Calculated properties

gaseous WO(OMe)⁻, triplet, anion of: methoxooxotungsten; ωB97M-V//ωB97X-D3(BJ) (remark: the singlet is spin-contaminated, so the true gap is probably about twice this; a ground state's spin is unsure); electronic energy of the singlet relative to the triplet 0.36 eV